Computed values

## Rh adatom bearing a cyclic CH2CH2CHCHCH2CHCHCH ligand on Rh(211)
rev-vdW-DF2 results
d_min(Rh_ads-Rh_surf): 2.59 Å
shortest C-Rh distance (adsorbate C, surface Rh): 2.15 Å
shortest H-Rh distance (adsorbate H, surface Rh): 1.87 Å
longest carbon-carbon bond length in the adsorbate: 1.53 Å
r_max(Rh–C), adsorbate-internal bonds: 2.19 Å
intramolecular C–H bond length of the adsorbed species: 1.17 Å